Compound & Symmetry & System & Theory & Result \\
\hline
rhombohedral LaFe3IrSb12 & #148 & temperature: 300 & DFT (r2SCAN) & largest eigenvalue of κ_lat (r2SCAN, phonon BTE, T = 300 K) 3.36 W/m-K; lattice contribution to the thermal conductivity at 300 K (directional average, single isotope per element, r2SCAN + BTE) 3.20 W/m-K; 4-phonon to total scattering rate ratio for heat-carrying modes (phonon BTE, r2SCAN, 300 K) 10.2 %; mean free path above which phonons carry half of the heat at 300 K (Boltzmann transport, r²SCAN) 44.1 nm; κL along a at 300 K (BTE, r2SCAN) 3.09 W/m-K; lattice thermal conductivity along the b axis at 300 K (BTE, r2SCAN) 3.09 W/m-K \\
rhombohedral CuVO2 & #166 & temperature: 300, mass of: Cu, mass: 197.0 & Boltzmann equation in PET-OMat, on a structure that the potential relaxed and DFT didn't, with Cu's mass set to 197 & proportion of lattice thermal conductivity due to intermode tunnelling at 300 K (Boltzmann transport, ML interatomic potential, modified mass for one element) 0.92 %; relative contribution of four-phonon processes to the scattering of heat-carrying modes at 300 K, from the Boltzmann transport equation with a machine-learned potential and one element's atomic mass modified 17.3 %; phonon mean free path at 50% cumulative lattice thermal conductivity at 300 K (BTE, machine-learning potential, one element's mass changed) 26.5 nm; a-axis lattice thermal conductivity at 300 K (BTE, machine-learned potential, atomic mass of one element modified) 14.73 W/m-K; lattice thermal conductivity along the b axis at 300 K from the Boltzmann transport equation using a machine-learning potential with the atomic mass of one element changed 14.73 W/m-K; MLIP-based κph parallel to c at 300 K from the Peierls–Boltzmann equation, with one element assigned a different atomic mass 20.42 W/m-K \\
BeZn8As6 & P-1 & - & DFT (r2SCAN) & atomic volume 19.6 Å³ per atom \\
rhombohedral CaC6 & #166 & - & DFT (r2SCAN) & crystallographic density Dx 2.58 g/cm³; E_hull (compound itself excluded from the hull) 35 meV per atom; E_coh per atom 6.89 eV/atom; D(EF) 0.20 per eV per atom \\